Calculated properties

rev-vdW-DF2 gives the band of the C-C stretch of CH3 bonded to C (mixed with the torsion of OH bonded to Si; the lower in wavenumber of 2 such; one mode per cell) at the reacting site after the step O-HfCl3* + tBuOH → O-HfCl2(OtBu)* + HCl (earlier: HfCl4 binds at O-H and loses Cl as HCl) on low-cristobalite SiO2(101) (single-silanol coverage: 4.9 nm⁻²) (1.6 nm² cell) (remark: such values missed their lab check in r2SCAN+rVV10; the product may have lower forms) a ν̃_harm of 760 1/cm.

rev-vdW-DF2 gives the band of the bend of OH bonded to Ga (mixed with the bend of OH bonded to two Zn; the higher in wavenumber of 2 such; one mode per cell) at the reacting site before the step O-H* + O-AlMe2* → (O)2AlMe* + CH4 (earlier: AlMe3 monomer binds at O-H and loses Me as CH4) on a-InGaZnO4 (6.9 OH/nm²) (1.2 nm² cell) (remark: such values missed their lab check in r2SCAN+rVV10; one small patch, and a learned potential made the glass) a ν̃_harm of 956 1/cm.

rev-vdW-DF2 predicts that the band of the twist of NH2 bonded to Hf and Si (mixed with the wag of NH2 bonded to Hf and Si; the higher in wavenumber of 2 such; one mode per cell) at the reacting site before the step N-H* + N-Hf(NH2)3* → (N)2Hf(NH2)2* + NH3 (earlier: HfCl4 binds at N-H and loses Cl as HCl, then NH3 replaces the grafted group's Cl with NH2, releasing HCl (three times)) on β-Si3N4(0001) surface terminated with 6.0 NH2 and 6.0 NH per nm² (1.5 nm² cell) (remark: such values missed their lab check in r2SCAN+rVV10) has a ν̃_harm of 1011 1/cm.

r2SCAN gives B on Al's site next to interstitial N in wurtzite AlN (P63mc) (charge +1, Cs symmetry, local vibrational mode: the 2nd highest of 2, mostly of atoms other than the defect's N and B, in a phonon gap) (remark: its lab check passed, but had no case like this; the ground state's spin is unsure) a ν_harm of 592 1/cm and an ω_harm (defect B: ¹¹B → ¹⁰B) of 593 1/cm.

rev-vdW-DF2 predicts that the band of the bend of GeH bonded to three Ge (10 modes per cell) at the reacting site before the step Ge-H* + MoO2Cl2 → Ge-MoO2Cl* + HCl on H-passivated Ge(111) surface with one H bonded to each top-layer Ge (1.2 nm² cell) has an intensity-weighted band center in the harmonic approximation of 533 1/cm.

rev-vdW-DF2 predicts that the band of the antisymmetric Ti-N stretch of N bonded to two C and Ti (mixed with the rock of CH3 bonded to N; one mode per cell) at the reacting site after the step Ti(NMe2)4 → Ti(NMe2)3* + NMe2* on Ru(0001), with a quarter layer of O in hcp hollows (2×2) (1.0 nm² cell) (remark: such values missed their lab check in r2SCAN+rVV10; the product may have lower forms) has a ν̃_harm of 550 1/cm.

PBEsol predicts that the band of the antisymmetric Hf-N stretch of N bonded to two C and Hf (mixed with the rock of CH3 bonded to C; skeletal bend at N bonded to two C and Hf; one mode per cell) at the reacting site after the step Si-H* + Hf(NEt2)4 → Si-Hf(NEt2)3* + HNEt2 on hydrogen-terminated silicon (100)-(2×1) with one hydrogen atom at each end of every dimer (1.2 nm² cell) (remark: the product may have lower forms) has a ν̃_harm of 426 1/cm.

RPBE at r²SCAN's lattice gives Ta on Hf's site next to interstitial H in HfO2 (Pca21) (charge -3, C1 symmetry, local vibrational mode: the 2nd highest of 3) a ν_harm of 1287 1/cm.

HSE06 at r²SCAN's lattice predicts that the Si_Y-O_i associate in bixbyite Y2O3 (charge +1, C1 symmetry, local vibrational mode: the 2nd highest of 5, mainly a stretch of O-Si) (remark: its lab check passed, but had no case like this) has a ν_harm of 893 1/cm.

PBEsol gives the band of the antisymmetric C-H stretch of CH3 bonded to Si (6 modes per cell) at the reacting site after the step SiMe3(NMe2) → SiMe3* + NMe2* on Mo(110)-(2×1)-O surface, 0.5 ML O in threefold hollows (1.1 nm² cell) (remark: such values missed their lab check in r2SCAN+rVV10; the product may have lower forms) an intensity-weighted band center in the harmonic approximation of 3028 1/cm.

r2SCAN gives the Va_Ca-H_i associate in Ca1 F2 (Fm-3m) (charge -1, C2v symmetry, local vibrational mode: the 4th highest of 4, mostly of atoms other than the defect's H) a ν_harm of 624 1/cm.

PBEsol predicts that the band of the scissor of CH2 bonded to C and Zn (one mode per cell) at the reacting site after the step ZnEt2 → ZnEt* + Et* on adsorbate-free Rh(111) (1.0 nm² cell) (remark: such values missed their lab check in r2SCAN+rVV10; the product may have lower forms) has a ν̃_harm of 1377 1/cm.

HSE06 at r²SCAN's lattice predicts that the Al_Zn-Va_Te associate in Te1 Zn1 (F-43m) (charge +1, Cs symmetry, local vibrational mode: the 2nd highest of 4) (remark: the structure may be metastable in r2SCAN) has a vibrational wavenumber in the harmonic approximation using a cell with 64 sites and a single k point of 273 1/cm.

HSE06 at r²SCAN's lattice predicts that B_Ga in α-GaN (charge +1, C3v symmetry, local vibrational mode: the 2nd highest of 6, mostly of atoms other than the defect's B) has a ν_harm of 811 1/cm.

r2SCAN predicts that the O_i-O_i associate in bixbyite In2O3 (Ia-3) (charge -2, C1 symmetry, local vibrational mode: the 3rd highest of 5) (remark: its lab check passed, but had no case like this) has a ν_harm of 685 1/cm, a vibrational wavenumber in the harmonic approximation using a cell with 80 sites and a single k point of 711 1/cm, a harmonic frequency with ¹⁸O replacing ¹⁶O at both O sites of the defect of 680 1/cm and an ω_harm (¹⁶O → ¹⁸O at an O 2.55 Å from the defect O) of 681 1/cm.

PBEsol predicts that the band of the O-H stretch of hydrogen-bonded OH bonded to two Al (the higher in wavenumber of 2 such; one mode per cell) at the reacting site before the step O-SiMe3* + TiCl4 → O-TiCl3* + SiMe3Cl (earlier: SiMe3(NMe2) binds at O-H and loses NMe2 as HNMe2) on surface-hydroxylated α-Al2O3(0001) with bridge-bonded OH at an areal density of 15.3 nm⁻² (1.4 nm² cell) (remark: such values missed their lab check in r2SCAN+rVV10) has a ν̃_harm of 3674 1/cm.

r2SCAN predicts that the C_O-Mg_Zr associate in monoclinic ZrO2 (charge 0, at a 3-fold site of O, C1 symmetry, local vibrational mode: the only one, mainly a stretch of O-C) (remark: its lab check passed, but had no case like this) has a ν_harm of 1235 1/cm, a harmonic vibrational wavenumber after ¹²C → ¹³C isotopic substitution of the defect's C of 1206 1/cm and a harmonic LVM frequency with one ¹⁶O located 1.32 Å from the defect C replaced by ¹⁸O of 1208 1/cm.

r2SCAN gives the As_Ga-B_Ga associate in zinc blende GaAs (charge +2, Cs symmetry, local vibrational mode: the 2nd highest of 3) a ν_harm of 500 1/cm, a vibrational wavenumber in the harmonic approximation using a cell with 64 sites and a single k point of 511 1/cm and an ω_harm (defect B: ¹¹B → ¹⁰B) of 522 1/cm.

HSE06 at r²SCAN's lattice predicts that the Cl_C-P_Si associate in 4H-SiC (4H polytype, charge +2, Cs symmetry, local vibrational mode: the highest of 3, mostly of atoms other than the defect's P, in a phonon gap) (remark: its lab check passed, but had no case like this) has a ν_harm of 711 1/cm.